O-deficient site (V_O) with 2 H added, close to the a-HfO$_{2}$/a-InGaZn$_{4}$O$_{7}$ interface, 1.0 Å from interface 1 on the amorphous HfO$_{2}$ side | HISS (remark: one site in one model; one charge is only metastable; the passivant doesn't stay bonded at the defect; the defect moves or rebonds away from this site; its depth differs with its charge; the same calculation in HSE06 missed its lab check) | trap energy E$_{T}$ − E$_{V}$ for the +4/0 transition, with respect to the a-InGaZn$_{4}$O$_{7}$ valence band: 3.87 eV
an O vacancy near the interface of amorphous Al2O3 on amorphous InGaZn4O7, 0.2 Å into the amorphous InGaZn4O7 from interface 2, at a site bonded to 1 Al + 1 In + 1 Zn | HISS (remark: one site in one model; the glass itself may hold the carrier; a lower structure may be missing; the same calculation in HSE06 missed its lab check) | trap energy E$_{T}$ − E$_{V}$ for the +2/0 transition, with respect to the a-InGaZn$_{4}$O$_{7}$ valence band: 2.88 eV